DFT results

[SevenNet-l3i5 (machine-learned potential)] Ag3Au2 [R-3m, #166] (remark: without LO-TO splitting): highest-frequency Γ mode without LO–TO splitting = 144 cm⁻¹
[PBEsol] SnPbSe2 [P4/mmm, #123] (remark: without LO-TO splitting): highest-frequency Γ mode without LO–TO splitting = 99 cm⁻¹
[PBEsol] AlGaRu2 [P4/mmm, #123] (remark: without LO-TO splitting): highest-frequency Γ mode without LO–TO splitting = 327 cm⁻¹
[r2SCAN] Bi2Ba3 [P-3m1, #164], on the lattice of Sr3Bi2 (remark: without LO-TO splitting): highest-frequency Γ mode without LO–TO splitting = 122 cm⁻¹
[BEEF-vdW] Heusler AlCo2Nb (remark: without LO-TO splitting): highest-frequency Γ mode without LO–TO splitting = 312 cm⁻¹
[r2SCAN] Pb2SeTe [R-3m, #166] (remark: without LO-TO splitting): highest-frequency Γ mode without LO–TO splitting = 140 cm⁻¹
[r2SCAN] Ni3Nb2Mg [P4/mmm, #123], -0.8% biaxial strain in the (001) plane (remark: without LO-TO splitting): highest-frequency Γ mode without LO–TO splitting = 294 cm⁻¹
[PBEsol] NiIr2 [P-3m1, #164], -2% uniaxial strain along [11-20] (remark: without LO-TO splitting): highest-frequency Γ mode without LO–TO splitting = 268 cm⁻¹
[r2SCAN] InNaLi2Cl6 [R3, #146], on the lattice of Li2AgInCl6 (remark: without LO-TO splitting): highest-frequency Γ mode without LO–TO splitting = 288 cm⁻¹
[GAM] Ga2V2Y [I4/mmm, #139] (remark: without LO-TO splitting): highest-frequency Γ mode without LO–TO splitting = 289 cm⁻¹
[r2SCAN] ZnLuLi [P-62m, #189] (remark: without LO-TO splitting): highest-frequency Γ mode without LO–TO splitting = 411 cm⁻¹
[PET-OMat-S (machine-learned potential)] CoMnTiGe [F-43m, #216] (remark: without LO-TO splitting): highest-frequency Γ mode without LO–TO splitting = 278 cm⁻¹